Simulation summary

Compound; System; Functional; Remark; Result
bond scission of adsorbed CH3C(CH)OH that gives CH2C(CH)OH* and H* on nickel (111); -; RPBE//rev-vdW-DF2; -; reaction barrier measured from the adsorbed reactant 0.93 eV
C2H5 transfer from adsorbed Al(Me-amd)(C2H5) to the Al/Rh-terminated RhAl(110) surface to form adsorbed Al(Me-amd); Me-amd: N,N'-dimethylacetamidinate; optB88-vdW//rev-vdW-DF2; the same calculation in rev-vdW-DF2 missed its lab check; reaction barrier measured from the adsorbed reactant 0.77 eV
H loss from N(CH3)2* to give CH3NCH2* and H* on the N-terminated (10-11) facet of epsilon-TaN; -; RPBE//rev-vdW-DF2; -; reaction barrier measured from the adsorbed reactant 1.09 eV
bond scission of adsorbed SiFCH3 that gives SiCH3* and F* on iridium (111); -; rev-vdW-DF2; this method missed its lab check; reaction barrier measured from the adsorbed reactant 1.07 eV
decomposition of adsorbed BN to adsorbed atomic B and N on silicon-terminated PtSi(011) (b < a < c axis convention); -; optB88-vdW//rev-vdW-DF2; "the same calculation in rev-vdW-DF2 missed its lab check; the surface itself rearranges; the barrier may be far too high, as the path may not begin at the reactant's lowest pose"; reaction barrier measured from the adsorbed reactant 2.61 eV
scission of chemisorbed RuO(OH) into adsorbed RuO and adsorbed OH on CsCl-type RuSi(110) with Ru/Si termination; -; RPBE//rev-vdW-DF2; -; reaction barrier measured from the adsorbed reactant 0.77 eV
reaction Zr(N(CH3)2)2* → Zr(CH3NCH2)(N(CH3)2)* + H* on Si-terminated ZrSi2(021) (axes c < a < b); -; optB88-vdW//rev-vdW-DF2; "the same calculation in rev-vdW-DF2 missed its lab check; the barrier may be too low, as DFT didn't follow the whole path"; reaction barrier measured from the adsorbed reactant 1.04 eV
dissociation of CHCHC* into CCHC* and H* on the Si-terminated TiSi(210) surface (lattice parameters b < c < a); -; RPBE//rev-vdW-DF2; -; reaction barrier measured from the adsorbed reactant 1.13 eV
reaction Zn(N(CH3)2)(C2H5)* → Zn(C2H5)* + N(CH3)2* on Mo(110); -; r2SCAN+rVV10//rev-vdW-DF2; "the same calculation in rev-vdW-DF2 missed its lab check; only an estimate, as no saddle converged"; "reaction barrier measured from the adsorbed reactant 0.11 eV; energy of the activated complex relative to the reactant in the gas phase -2.87 eV"
reaction BC* → B* + C* on Al/Ni-terminated NiAl(110); -; RPBE//rev-vdW-DF2; the saddle has no imaginary mode on a rigid slab; reaction barrier measured from the adsorbed reactant 1.29 eV
the reaction RuO(C6H6)* → Ru(C6H6)* + O* on Ru(0001); -; optB88-vdW//rev-vdW-DF2; the same calculation in rev-vdW-DF2 missed its lab check; reaction barrier measured from the adsorbed reactant 0.14 eV
bond scission of adsorbed CH3CH2O that gives CH3CHO* and H* on copper (111); -; r2SCAN+rVV10//rev-vdW-DF2; the same calculation in rev-vdW-DF2 missed its lab check; reaction barrier measured from the adsorbed reactant 1.22 eV
the reaction CH3CH2CH3* → CH3CH2CH2* + H* on Si/Ti-terminated C54-TiSi2(131) (axes a < b < c); -; optB88-vdW//rev-vdW-DF2; "the same calculation in rev-vdW-DF2 missed its lab check; the barrier may be too low, as DFT didn't follow the whole path"; "reaction barrier measured from the adsorbed reactant 0.90 eV; energy of the activated complex relative to the reactant in the gas phase 0.17 eV"
CHNH* → CNH* + H* on the Si-terminated TaSi2(10-12) surface; -; optB88-vdW//rev-vdW-DF2; "the same calculation in rev-vdW-DF2 missed its lab check; the surface itself rearranges"; reaction barrier measured from the adsorbed reactant 1.14 eV
elementary step SiI3N(CH3)2* + * → N(CH3)2* + SiI3* on tetragonal MoSi2(112) with Si termination; -; r2SCAN+rVV10//rev-vdW-DF2; "the same calculation in rev-vdW-DF2 missed its lab check; only an estimate, as no saddle converged; further bonds break past the saddle"; "reaction barrier measured from the adsorbed reactant 0.83 eV; energy of the activated complex relative to the reactant in the gas phase -0.38 eV"
the reaction CH3CH2CH2* → CH3CH2CH* + H* on Rh(111); -; r2SCAN+rVV10//rev-vdW-DF2; "the same calculation in rev-vdW-DF2 missed its lab check; the slab's lower magnetic state isn't used"; reaction barrier measured from the adsorbed reactant 0.24 eV